Computed values

| compound | space group | system | functional | energy given off on taking up O2 [eV per molecule] | mass that the first step takes up as O2 [%] |
|---|---|---|---|---|---|
| Mg2Rh3Al2 | I4/mmm, No. 139 | species: O2 | r2SCAN meta-GGA | 11.74 | 2.6 |
| Li6AuZn | Pm-3, No. 200 | species: O2 | r2SCAN meta-GGA | 11.89 | 3.3 |